PBEsol on r2SCAN+rVV10 geometries predicts that a shorted capacitor of wurtzite Al0.67Sc0.33N (0001) between Ti-ended TiN(111) electrodes (8 cation planes thick, ordered alloy with zigzag chains of the rarer cation, rock-salt TiN strained to fit the film, abrupt single-domain model, with Ru in place of the metal of the electrode's first plane at its top interface, polarized toward the top interface) (remark: not checked against measurements; the electrode is strained by up to 5.6%) has a ΔSBH_n (top interface, relative to unmodified) of -0.03 eV.